When BaPtSnSi2 in No. 107 is calculated with SevenNet-0 (machine-learned potential), the bulk modulus is 62 GPa.
We ran SevenNet-l3i5+D3(BJ) (machine-learned potential) on LiSrAs in P63/mmc and found that its bulk modulus is 45 GPa.
We ran DFT-PBEsol on Ga3AsS2 in No. 71 and found that its bulk modulus is 80 GPa.
When PdSi2P3 in No. 44 is calculated with DFT-PBEsol, the bulk modulus is 110 GPa.